Calculated properties

* monoclinic HfO2 (P21/c), C on O's site next to Ca on Hf's site, charge -1, spin 1/2, on the O site with 3 Hf at a mean 2.08 Å, about C1 symmetry, nucleus: Ca with 6 O at 2.20 to 2.41 Å, part of the defect, 2.93 Å from the atom with the most spin: DFT-HSE06 eQV_zz/h for ⁴³Ca -3.91 MHz, electric field gradient asymmetry parameter 0.35, net unpaired spin inside the atomic Voronoi polyhedron 0.000 electrons